DFT results

Q: What does r2SCAN ΔSCF on r2SCAN+rVV10 geometries give for a Ni atom (in H3N2Ni; bonded to 2 N, and to 2 O of the surface) of the adsorbed product of the step O-Ni(acac)* + N2H4 → O-Ni(NHNH2)* + Hacac (earlier: Ni(acac)2 binds at O-H and loses acac as Hacac) on (101)-oriented α-cristobalite SiO$_2$ with a single-silanol surface concentration of 4.9 × 10¹⁴ cm⁻² (at a coverage of 0.61/nm²) (remark: not checked against measurements; the product may have lower forms; less sure for a transition metal in a compound)?
A: The initial-state part of the Ni 2p3/2 shift (relative to Ni bonded to 4 O in gaseous Ni(acac)2) is 0.10 eV.